- Cu$_3$AgNi$_2$ (space group No. 6), +2.4% (001) biaxial strain: PBEsol calculated energy band gap 0.00 eV
- Ti3Al3C5 (space group P63/mmc): SevenNet-0 (machine-learned potential) c$_{44}$ 119.1 GPa, Poisson's ratio (Voigt–Reuss–Hill average) 0.255, polycrystalline longitudinal sound velocity 9.459 km s⁻¹, isotropic aggregate V$_S$ 5.425 km s⁻¹, Debye characteristic temperature from elastic data 810.8 K
- MgSnAs2 (space group R3m), +0.75% uniaxial strain along [11-20]: r²SCAN+D3(BJ) (remark: doubtful) electronic density of states near the Fermi level (within about 0.2 eV) 0.034 states/eV per atom
- Mn3Cu3ZnAl5 (space group P4mm), -0.8% uniaxial strain along [100]: PBEsol average volume per atom 12.7 Å³ per atom